{"compound": "Si3CGe2", "space_group": "P3m1", "system": "neutral Ge-on-Si antisite (next to 4 Ge), 24-atom cell", "method": "DFT-LDA", "average DOS within approximately ±0.4 eV of the Fermi level [states/eV per atom]": 0.145}
{"compound": "rock-salt SbY", "space_group": "Fm-3m, cubic", "system": "substitutional strontium impurity at the yttrium site, 1/16 substitution", "method": "rSCAN", "average DOS within approximately ±0.4 eV of the Fermi level [states/eV per atom]": 0.137}
{"compound": "Se4SnZr", "space_group": "Imma, orthorhombic", "method": "MS2", "average DOS within approximately ±0.4 eV of the Fermi level [states/eV per atom]": 0.179}
{"compound": "CHf2N2Ti", "space_group": "I4mm, tetragonal", "system": "substitutional tungsten impurity at the titanium site, 1/5 substitution", "method": "DFT (PBEsol)", "average DOS within approximately ±0.4 eV of the Fermi level [states/eV per atom]": 0.304}
{"compound": "Al2CHf6N", "space_group": "C2/m, monoclinic", "system": "neutral aluminum-on-hafnium antisite (next to 1 C and 1 N), 30-atom simulation cell", "method": "DFT (PBEsol)", "average DOS within approximately ±0.4 eV of the Fermi level [states/eV per atom]": 0.534}
{"compound": "hcp Cu", "system": "cobalt on a lattice site, 1/36 substitution", "method": "DFT (PBEsol)", "average DOS within approximately ±0.4 eV of the Fermi level [states/eV per atom]": 0.368, "spin polarisation of the electronic states near the Fermi level [%]": -14.74, "cell spin magnetic moment [μ_B]": 0.819, "largest atomic spin magnetic moment [μ_B]": 1.031}
{"compound": "FeCoPtNi", "space_group": "Pmmm", "method": "DFT (PBEsol)", "average DOS within approximately ±0.4 eV of the Fermi level [states/eV per atom]": 0.846, "spin polarisation of the electronic states near the Fermi level [%]": -38.54, "largest atomic spin magnetic moment [μ_B]": 2.847}
{"compound": "Ti2SiGe", "space_group": "P-6m2", "method": "rSCAN", "remark": "doubtful: the average over energy may be far from the value at the Fermi level itself, and can even change the other way", "average DOS within approximately ±0.4 eV of the Fermi level [states/eV per atom]": 0.454}
{"compound": "MoSi4W", "space_group": "C2/m, monoclinic", "system": "neutral molybdenum-site vacancy, 36-atom simulation cell", "method": "DFT (PBEsol)", "average DOS within approximately ±0.4 eV of the Fermi level [states/eV per atom]": 0.135}
{"compound": "WMoN2", "space_group": "P3m1", "method": "r2SCAN+rVV10+SOC", "average DOS within approximately ±0.4 eV of the Fermi level [states/eV per atom]": 0.641}
{"compound": "GeSi4Sn3", "space_group": "P2, monoclinic", "method": "r2SCAN meta-GGA", "average DOS within approximately ±0.4 eV of the Fermi level [states/eV per atom]": 0.040}
{"compound": "AsNb4P3", "space_group": "C2, monoclinic", "system": "neutral phosphorus-site vacancy (site 1 of 2), 32-atom simulation cell", "method": "r2SCAN+D3(BJ)", "average DOS within approximately ±0.4 eV of the Fermi level [states/eV per atom]": 0.349}
{"compound": "N2TiZr3", "space_group": "Amm2, orthorhombic", "system": "neutral zirconium-site vacancy (site 1 of 2), 24-atom simulation cell", "method": "r2SCAN meta-GGA", "average DOS within approximately ±0.4 eV of the Fermi level [states/eV per atom]": 0.573}
{"compound": "NbSb2", "space_group": "C2/m, monoclinic", "system": "substitutional tungsten impurity at the niobium site, doped with 25% tungsten", "method": "DFT (PBE)", "remark": "doubtful", "average DOS within approximately ±0.4 eV of the Fermi level [states/eV per atom]": 0.347}
{"compound": "Hf2S3SeSn2Te4", "system": "atomically thin sheet", "method": "DFT (PBEsol)", "average DOS within approximately ±0.4 eV of the Fermi level [states/eV per atom]": 0.236, "mixing enthalpy ΔH_mix with respect to HfSnSe2Te2 and HfSnS2Te2 in the same 2D structure [meV per atom]": -1.745}
{"compound": "IrO2", "space_group": "P42/mnm", "system": "Fe substituting for Ir, 1 in 8", "method": "DFT-LDA", "average DOS within approximately ±0.4 eV of the Fermi level [states/eV per atom]": 0.505, "spin polarisation of the electronic states near the Fermi level [%]": -4.67, "cell spin magnetic moment [μ_B]": 0.901, "largest atomic spin magnetic moment [μ_B]": 0.890}
{"compound": "MoSe4Ta", "space_group": "P-6m2, hexagonal", "system": "substitutional tungsten impurity at the molybdenum site, 1/4 substitution", "method": "rev-vdW-DF2", "average DOS within approximately ±0.4 eV of the Fermi level [states/eV per atom]": 0.371}
{"compound": "cubic O3Re", "space_group": "Pm-3m, cubic", "method": "DFT (PBEsol)", "remark": "doubtful: the k-mesh, or the interpolation on it, may be too coarse", "average DOS within approximately ±0.4 eV of the Fermi level [states/eV per atom]": 0.243}
{"compound": "TiTaSiGe", "space_group": "Pmm2", "system": "Al substituting for Ge, 12.5% Al", "method": "DFT (PBE)", "average DOS within approximately ±0.4 eV of the Fermi level [states/eV per atom]": 0.506}
{"compound": "Cd3Pd", "space_group": "Pm-3m, cubic", "method": "vdW-DF-cx", "average DOS within approximately ±0.4 eV of the Fermi level [states/eV per atom]": 0.320}
{"compound": "Nb2SiC", "space_group": "P4/mmm", "method": "DFT (PBEsol)", "average DOS within approximately ±0.4 eV of the Fermi level [states/eV per atom]": 0.521}
{"compound": "Ge3Pt2", "space_group": "Pnma, orthorhombic", "method": "DFT (PBE)", "average DOS within approximately ±0.4 eV of the Fermi level [states/eV per atom]": 0.260}
{"compound": "Al4CuRh", "space_group": "I422, tetragonal", "system": "substitutional platinum impurity at the rhodium site, 1/4 substitution", "method": "RPBE", "average DOS within approximately ±0.4 eV of the Fermi level [states/eV per atom]": 0.410}
{"compound": "O6ReW", "space_group": "P4/mmm, tetragonal", "method": "DFT (PBE)", "average DOS within approximately ±0.4 eV of the Fermi level [states/eV per atom]": 0.170}
{"compound": "PtSn4", "space_group": "C2/c, monoclinic", "system": "neutral oxygen at an interstitial site, 30-atom simulation cell", "method": "DFT (PBE)", "average DOS within approximately ±0.4 eV of the Fermi level [states/eV per atom]": 0.334}
{"compound": "Si4TaW", "space_group": "C2/m, monoclinic", "system": "substitutional zirconium impurity at the tantalum site, 1/6 substitution", "method": "DFT (PBE)", "average DOS within approximately ±0.4 eV of the Fermi level [states/eV per atom]": 0.255}
{"compound": "AgAl3Cu3Pt5", "space_group": "P2/m, monoclinic", "method": "DFT (PBE)", "average DOS within approximately ±0.4 eV of the Fermi level [states/eV per atom]": 0.219}
{"compound": "Ga2NP", "space_group": "R3m", "method": "DFT (PBEsol)", "average DOS within approximately ±0.4 eV of the Fermi level [states/eV per atom]": 0.071}
{"compound": "C15 HfZn2", "space_group": "Fd-3m, cubic", "system": "neutral zinc-site vacancy, 24-atom simulation cell", "method": "DFT (PBE)", "remark": "doubtful", "average DOS within approximately ±0.4 eV of the Fermi level [states/eV per atom]": 0.942}
{"compound": "CuGaGe2O6", "space_group": "R3, rhombohedral", "system": "neutral oxygen-site vacancy (4-fold site), 40-atom simulation cell", "method": "PBE+D3", "average DOS within approximately ±0.4 eV of the Fermi level [states/eV per atom]": 0.162}
{"compound": "WTiTe4", "space_group": "P-6m2", "system": "Bi substituting for Te (next to 3 Ti), 25% Bi", "method": "r2SCAN meta-GGA", "remark": "doubtful: the average over energy may be far from the value at the Fermi level itself, and can even change the other way", "average DOS within approximately ±0.4 eV of the Fermi level [states/eV per atom]": 0.345}
{"compound": "Si5Sn", "space_group": "P-3m1, trigonal", "system": "neutral silicon-site vacancy (site 2 of 5), 36-atom simulation cell", "method": "DFT (PBEsol)", "average DOS within approximately ±0.4 eV of the Fermi level [states/eV per atom]": 0.187}